DFT results

We ran r2SCAN on V_As near the interface of Al2O3 with cation-terminated In0.5Ga0.5As(001) (2.0 Å into the In0.5Ga0.5As from interface 1, the upper cation-terminated (001) face of In0.5Ga0.5As against Al2O3, at a site bonded to 2 Ga + 2 In) (remark: one site in one model; one charge is only metastable; includes a wider rearrangement of the stack; not converged with the cell's size; the same calculation in HSE06 missed its lab check) and found that its (-1/-3) charge transition level above the VBM of In0.5Ga0.5As is 1.24 eV and its (-2/-3) charge transition level above the VBM of In0.5Ga0.5As is 0.96 eV.
We ran HISS on an As vacancy near the interface of pseudomorphic In0.5Al0.5As on In0.5Ga0.5As(001) (6.6 Å into the In0.5Ga0.5As from interface 1, at a site bonded to 2 Ga + 2 In) (remark: one site in one model; one charge is only metastable; not converged with the cell's size; the same calculation in HSE06 missed its lab check) and found that its (+1/-1) charge transition level above the VBM of In0.5Ga0.5As is 0.97 eV, its (0/-1) charge transition level above the VBM of In0.5Ga0.5As is 0.95 eV and its (-1/-2) charge transition level above the VBM of In0.5Ga0.5As is 1.42 eV.
When an As vacancy near the interface of pseudomorphic In0.5Ga0.5As on InP(001) (0.8 Å into the In0.5Ga0.5As from interface 1, at a site bonded to 1 Ga + 3 In) is calculated with HISS (remark: one site in one model; one charge is only metastable; not converged with the cell's size; the same calculation in HSE06 missed its lab check), the (-1/-2) charge transition level above the VBM of In0.5Ga0.5As is 1.34 eV and the (-2/-3) charge transition level above the VBM of In0.5Ga0.5As is 1.42 eV.